{"formula": "Pd3La4Ge", "sg": "Pmm2", "xc": "DFT (r2SCAN)", "interband part of Im ε(ω) at a photon energy of 3 eV": 11, "interband part of Im ε(ω) at a photon energy of 5 eV": 7.2}
{"formula": "Al2AgMg8", "sg": "Immm", "xc": "DFT (r2SCAN)", "interband part of Im ε(ω) at a photon energy of 0.5 eV": 90, "interband part of Im ε(ω) at a photon energy of 0.75 eV": 44, "interband part of Im ε(ω) at a photon energy of 1 eV": 35, "interband part of Im ε(ω) at a photon energy of 1.25 eV": 67, "interband part of Im ε(ω) at a photon energy of 1.5 eV": 53, "interband part of Im ε(ω) at a photon energy of 2 eV": 27}